TaRu5Al4 [P-1]; HSEsol; density of states within about 0.4 eV of the Fermi level 0.370 states/eV per atom
Nb4Cu3 [Cmmm], Co substituting for Cu, 1 in 12; DFT-PBEsol; density of states within about 0.4 eV of the Fermi level 0.909 states/eV per atom
TaNb15 [Cmmm], neutral Ta-on-Nb antisite (site 2 of 7), 32-atom cell; r²SCAN+SOC; density of states within about 0.4 eV of the Fermi level 1.383 states/eV per atom
Ba2MgAg3Zn4 [P-4m2], neutral Ag vacancy (4-fold site), 30-atom cell; DFT (LDA); density of states within about 0.4 eV of the Fermi level 0.562 states/eV per atom
WCu4 [C2/m]; DFT-HSE06; density of states within about 0.4 eV of the Fermi level 0.343 states/eV per atom
NbWIr3Co3 [Amm2], point defect Ni_Co (site 2 of 2), 1 in every 12 substituted; DFT-HSE06 (remark: doubtful: the cell isn't fully relaxed); density of states within about 0.4 eV of the Fermi level 0.330 states/eV per atom; spin polarisation near the Fermi level 14.11 %; net spin moment of the cell 13.67 μB; largest spin moment on one atom 2.028 μB
ScAuIn5 [P4/mmm], point defect V_In[0] (12-fold site), cell size N_atoms = 28; DFT-r2SCAN; density of states within about 0.4 eV of the Fermi level 0.396 states/eV per atom
Sr2Ru3O8 [C2/m], point defect V_Sr[0], cell size N_atoms = 26; DFT-HSE06; density of states within about 0.4 eV of the Fermi level 0.107 states/eV per atom; spin polarisation near the Fermi level -42.79 %; net spin moment of the cell 10 μB; largest spin moment on one atom 1.789 μB
NbWSSe3 [Pmn2_1], point defect Cl_S, 1 in every 4 substituted; rVV10; density of states within about 0.4 eV of the Fermi level 0.413 states/eV per atom
K2Na3LiNi2O4 [C222]; DFT-PBEsol (remark: doubtful: the average over energy may be far from the value at the Fermi level itself, and can even change the other way); density of states within about 0.4 eV of the Fermi level 0.448 states/eV per atom
ScZrTi2P2 [I4mm]; DFT-r2SCAN; density of states within about 0.4 eV of the Fermi level 0.698 states/eV per atom
BaMgGa3 [I-4m2], point defect Ba_Mg[0], cell size N_atoms = 25; DFT-HSE06; density of states within about 0.4 eV of the Fermi level 0.319 states/eV per atom
Sr2Au3Ga [Pmm2], point defect Zn_Ga, 1 in every 4 substituted; r²SCAN+SOC; density of states within about 0.4 eV of the Fermi level 0.491 states/eV per atom
fcc Fe; WC; density of states within about 0.4 eV of the Fermi level 1.348 states/eV per atom; spin polarisation near the Fermi level -43.90 %; largest spin moment on one atom 2.641 μB [experiment: ordered moment 0.7 μB (fcc, for Fe, metastable fcc phase)]
La3Cu4Zn7 [C2/m], neutral La vacancy (site 1 of 2), 28-atom cell; DFT-r2SCAN; density of states within about 0.4 eV of the Fermi level 0.506 states/eV per atom
MgRu6As4 [P-6m2]; MGGAC; density of states within about 0.4 eV of the Fermi level 0.567 states/eV per atom
Pd5CuGa6 [C2/m], point defect V_Pd[0] (site 2 of 3), cell size N_atoms = 36; DFT-r2SCAN; density of states within about 0.4 eV of the Fermi level 0.284 states/eV per atom
Ti4CrCN4 [R3m]; DFT-r2SCAN; density of states within about 0.4 eV of the Fermi level 0.322 states/eV per atom; spin polarisation near the Fermi level -2.54 %; largest spin moment on one atom 2.453 μB
Co4AlSi3Ge4 [I-42m]; vdW-DF3-opt2; density of states within about 0.4 eV of the Fermi level 0.572 states/eV per atom; energy of mixing from CoSiGe and CoAlGe in the P4/nmm structure -2.148 meV/atom
Ba5TaN4F2 [Cm], S substituting for N (4-fold site), 1 in 12; DFT-PBEsol (remark: doubtful: it relaxed to a cell whose proportions differ from the given one's by over 8%); density of states within about 0.4 eV of the Fermi level 0.253 states/eV per atom
MnTa2S4Se2 [P3m1]; rVV10 (remark: not the ground state); density of states within about 0.4 eV of the Fermi level 0.635 states/eV per atom; spin polarisation near the Fermi level -7.51 %; largest spin moment on one atom 2.581 μB
Pd5In2Ge [Pbam]; DFT-HSE06; density of states within about 0.4 eV of the Fermi level 0.283 states/eV per atom
Pd7AlGe2 [I4/mmm], point defect Al_Ge[0], cell size N_atoms = 30; DFT-PBEsol; density of states within about 0.4 eV of the Fermi level 0.284 states/eV per atom
Ag2Sb2Se5S [Cm]; DFT-r2SCAN; density of states within about 0.4 eV of the Fermi level 0.414 states/eV per atom; energy of mixing from AgSbSe3 and AgSbS3 in the C2/m structure 1.496 meV/atom
Ti2ZnN [P6_3/mmc], point defect Nb_Ti, 1 in every 16 substituted; DFT-PBEsol; density of states within about 0.4 eV of the Fermi level 0.539 states/eV per atom
Nb2In5 [P4/mbm]; HSE12s+SOC; density of states within about 0.4 eV of the Fermi level 0.355 states/eV per atom
TaWMoP3 [R3], point defect W_i[0], cell size N_atoms = 24; DFT (LDA); density of states within about 0.4 eV of the Fermi level 0.436 states/eV per atom
ReAl12 [Im-3], point defect In_Al, In doping level: 8.33%; DFT-PBEsol; density of states within about 0.4 eV of the Fermi level 0.256 states/eV per atom
Ni6In2N [P4/mmm]; WC; density of states within about 0.4 eV of the Fermi level 0.773 states/eV per atom
Au2Cu4Sn3Bi3 [P3m1], Zn substituting for Au (next to 6 Bi and 2 Cu), 1 in 6; HSE12; density of states within about 0.4 eV of the Fermi level 0.347 states/eV per atom
Ba4SrGaAl5 [P-6m2], In substituting for Ga, 1 in 4; TM; density of states within about 0.4 eV of the Fermi level 0.658 states/eV per atom
PtCoRh4Al6 [Amm2]; GAM; density of states within about 0.4 eV of the Fermi level 0.381 states/eV per atom